Formula, System, Theory, Remark, Standard electrode potential relative to the standard hydrogen electrode (SHE) [V]
aqueous half-reaction [CeCl2(H2O)6]²⁺ + H2O + e⁻ ⇌ [CeCl2(H2O)7]⁺, -, LC-ωPBE-D3(BJ)/SMD//B3LYP-D4 with no outer waters and a literature proton hydration energy, the same calculation in ωB97M-V/SMD missed its lab check; the method's mean absolute error on like measurements is 0.44 V, 2.54
aqueous half-reaction [Ce(H2PO4)(H2O)8]³⁺ + e⁻ ⇌ [Ce(H2PO4)(H2O)7]²⁺ + H2O, "ligand, in any protonation state: phosphate", PBE0-D3(BJ)/SMD//B3LYP-D4 with no outer waters and a literature proton hydration energy, the same calculation in ωB97M-V/SMD missed its lab check; the method's mean absolute error on like measurements is 0.38 V, 2.43